Calculated properties

crystal & case & method & remark & result \\
\hline
gaseous MoSF2 & name: difluorosulfidomolybdenum & binary-encounter-Bethe (BEB) theory on Hartree-Fock orbitals with an ωB97M-V threshold & not checked against measurements & total electron-impact ionization cross section Q_ion(10 eV) 0.0239 Å²; total electron-impact ionization cross section Q_ion(12 eV) 0.175 Å² \\
gaseous Ir(O2CH)2 & name: bis(formato)iridium & binary-encounter-Bethe (BEB) theory on G0W0 levels//ωB97X-D3(BJ) & not checked against measurements & total electron-impact ionization cross section Q_ion(10 eV) 0.288 Å²; total electron-impact ionization cross section Q_ion(12 eV) 1.05 Å²; total electron-impact ionization cross section Q_ion(15 eV) 2.74 Å²; total electron-impact ionization cross section Q_ion(20 eV) 5.89 Å²; total electron-impact ionization cross section Q_ion(30 eV) 10.8 Å²; total electron-impact ionization cross section Q_ion(50 eV) 15.3 Å² \\
gaseous ReI5 & name: rhenium pentaiodide & binary-encounter-Bethe (BEB) theory on G0W0 levels//ωB97X-D3(BJ) & not checked against measurements & total electron-impact ionization cross section Q_ion(10 eV) 1.56 Å²; total electron-impact ionization cross section Q_ion(12 eV) 5.27 Å²; total electron-impact ionization cross section Q_ion(15 eV) 12.2 Å²; total electron-impact ionization cross section Q_ion(20 eV) 20.8 Å²; total electron-impact ionization cross section Q_ion(30 eV) 30.3 Å²; total electron-impact ionization cross section Q_ion(50 eV) 34.9 Å² \\
gaseous AlMeCl & name: chloro(methyl)aluminium & binary-encounter-Bethe (BEB) theory on G0W0 levels//ωB97X-D3(BJ) & not checked against measurements & total electron-impact ionization cross section Q_ion(10 eV) 0.307 Å²; total electron-impact ionization cross section Q_ion(12 eV) 0.682 Å²; total electron-impact ionization cross section Q_ion(15 eV) 2.11 Å²; total electron-impact ionization cross section Q_ion(20 eV) 4.73 Å²; total electron-impact ionization cross section Q_ion(30 eV) 7.90 Å²; total electron-impact ionization cross section Q_ion(50 eV) 10.0 Å² \\
gaseous InMe2(OSiH3) & name: dimethyl(siloxo)indium & binary-encounter-Bethe (BEB) theory on G0W0 levels//ωB97X-D3(BJ) & not checked against measurements & total electron-impact ionization cross section Q_ion(10 eV) 0.0136 Å²; total electron-impact ionization cross section Q_ion(12 eV) 0.588 Å²; total electron-impact ionization cross section Q_ion(15 eV) 2.39 Å²; total electron-impact ionization cross section Q_ion(20 eV) 6.24 Å²; total electron-impact ionization cross section Q_ion(30 eV) 11.6 Å²; total electron-impact ionization cross section Q_ion(50 eV) 15.9 Å² \\
gaseous PH2(NiPr2) & name: (diisopropylamino)phosphine & binary-encounter-Bethe (BEB) theory on G0W0 levels//ωB97X-D3(BJ) & not checked against measurements & total electron-impact ionization cross section Q_ion(10 eV) 0.370 Å²; total electron-impact ionization cross section Q_ion(12 eV) 1.14 Å²; total electron-impact ionization cross section Q_ion(15 eV) 3.59 Å²; total electron-impact ionization cross section Q_ion(20 eV) 9.20 Å²; total electron-impact ionization cross section Q_ion(30 eV) 17.3 Å²; total electron-impact ionization cross section Q_ion(50 eV) 23.5 Å² \\
gaseous BMe3(NH3) & name: amminetrimethylboron & binary-encounter-Bethe (BEB) theory on G0W0 levels//ωB97X-D3(BJ) & not checked against measurements & total electron-impact ionization cross section Q_ion(10 eV) 0.0256 Å²; total electron-impact ionization cross section Q_ion(12 eV) 0.610 Å²; total electron-impact ionization cross section Q_ion(15 eV) 2.50 Å²; total electron-impact ionization cross section Q_ion(20 eV) 6.12 Å²; total electron-impact ionization cross section Q_ion(30 eV) 11.3 Å²; total electron-impact ionization cross section Q_ion(50 eV) 15.3 Å² \\
gaseous TeBr & name: tellurium monobromide & binary-encounter-Bethe (BEB) theory on G0W0 levels//ωB97X-D3(BJ) & not checked against measurements & total electron-impact ionization cross section Q_ion(10 eV) 0.502 Å²; total electron-impact ionization cross section Q_ion(12 eV) 1.40 Å²; total electron-impact ionization cross section Q_ion(15 eV) 3.39 Å²; total electron-impact ionization cross section Q_ion(20 eV) 5.89 Å²; total electron-impact ionization cross section Q_ion(30 eV) 8.69 Å²; total electron-impact ionization cross section Q_ion(50 eV) 10.1 Å² \\
gaseous TeCl(NEt2) & name: chloro(diethylamido)tellurium & binary-encounter-Bethe (BEB) theory on Hartree-Fock orbitals with an ωB97M-V threshold & not checked against measurements & total electron-impact ionization cross section Q_ion(10 eV) 0.593 Å²; total electron-impact ionization cross section Q_ion(12 eV) 1.42 Å²; total electron-impact ionization cross section Q_ion(15 eV) 3.51 Å²; total electron-impact ionization cross section Q_ion(20 eV) 8.07 Å²; total electron-impact ionization cross section Q_ion(30 eV) 14.5 Å²; total electron-impact ionization cross section Q_ion(50 eV) 19.7 Å² \\
gaseous SeHPh & name: hydrido(phenyl)selenium & binary-encounter-Bethe (BEB) theory on G0W0 levels//ωB97X-D3(BJ) & not checked against measurements & total electron-impact ionization cross section Q_ion(10 eV) 0.556 Å²; total electron-impact ionization cross section Q_ion(12 eV) 1.65 Å²; total electron-impact ionization cross section Q_ion(15 eV) 3.95 Å²; total electron-impact ionization cross section Q_ion(20 eV) 8.09 Å²; total electron-impact ionization cross section Q_ion(30 eV) 13.8 Å²; total electron-impact ionization cross section Q_ion(50 eV) 18.1 Å² \\
gaseous SiFI3 & name: fluorotriiodosilane & binary-encounter-Bethe (BEB) theory on G0W0 levels//ωB97X-D3(BJ) & not checked against measurements & total electron-impact ionization cross section Q_ion(10 eV) 0.0297 Å²; total electron-impact ionization cross section Q_ion(12 eV) 1.71 Å²; total electron-impact ionization cross section Q_ion(15 eV) 5.22 Å²; total electron-impact ionization cross section Q_ion(20 eV) 10.0 Å²; total electron-impact ionization cross section Q_ion(30 eV) 15.8 Å²; total electron-impact ionization cross section Q_ion(50 eV) 19.3 Å² \\
gaseous SiF2(SH) & name: difluoro(sulfanyl)silicon & binary-encounter-Bethe (BEB) theory on G0W0 levels//ωB97X-D3(BJ) & not checked against measurements & total electron-impact ionization cross section Q_ion(10 eV) 0.0424 Å²; total electron-impact ionization cross section Q_ion(12 eV) 0.341 Å²; total electron-impact ionization cross section Q_ion(15 eV) 1.07 Å²; total electron-impact ionization cross section Q_ion(20 eV) 2.76 Å²; total electron-impact ionization cross section Q_ion(30 eV) 5.54 Å²; total electron-impact ionization cross section Q_ion(50 eV) 7.95 Å² \\
gaseous CoF(NH2) & name: amidofluorocobalt & binary-encounter-Bethe (BEB) theory on G0W0 levels//ωB97X-D3(BJ) & not checked against measurements & total electron-impact ionization cross section Q_ion(10 eV) 0.0164 Å²; total electron-impact ionization cross section Q_ion(12 eV) 0.244 Å²; total electron-impact ionization cross section Q_ion(15 eV) 0.886 Å²; total electron-impact ionization cross section Q_ion(20 eV) 2.33 Å²; total electron-impact ionization cross section Q_ion(30 eV) 4.47 Å²; total electron-impact ionization cross section Q_ion(50 eV) 6.58 Å² \\
gaseous Mg(OEt)2 & name: diethoxomagnesium & binary-encounter-Bethe (BEB) theory on G0W0 levels//ωB97X-D3(BJ) & not checked against measurements & total electron-impact ionization cross section Q_ion(10 eV) 0.0684 Å²; total electron-impact ionization cross section Q_ion(12 eV) 0.885 Å²; total electron-impact ionization cross section Q_ion(15 eV) 2.67 Å²; total electron-impact ionization cross section Q_ion(20 eV) 6.72 Å²; total electron-impact ionization cross section Q_ion(30 eV) 12.6 Å²; total electron-impact ionization cross section Q_ion(50 eV) 17.4 Å² \\
gaseous PH(NEt2)2 & name: bis(diethylamino)phosphine & binary-encounter-Bethe (BEB) theory on G0W0 levels//ωB97X-D3(BJ) & not checked against measurements & total electron-impact ionization cross section Q_ion(10 eV) 0.712 Å²; total electron-impact ionization cross section Q_ion(12 eV) 1.74 Å²; total electron-impact ionization cross section Q_ion(15 eV) 4.94 Å²; total electron-impact ionization cross section Q_ion(20 eV) 12.3 Å²; total electron-impact ionization cross section Q_ion(30 eV) 22.9 Å²; total electron-impact ionization cross section Q_ion(50 eV) 31.4 Å² \\
gaseous CFBrI2 & name: bromofluorodiiodomethane & binary-encounter-Bethe (BEB) theory on G0W0 levels//ωB97X-D3(BJ) & not checked against measurements & total electron-impact ionization cross section Q_ion(10 eV) 0.0649 Å²; total electron-impact ionization cross section Q_ion(12 eV) 1.50 Å²; total electron-impact ionization cross section Q_ion(15 eV) 4.44 Å²; total electron-impact ionization cross section Q_ion(20 eV) 8.50 Å²; total electron-impact ionization cross section Q_ion(30 eV) 13.6 Å²; total electron-impact ionization cross section Q_ion(50 eV) 17.0 Å² \\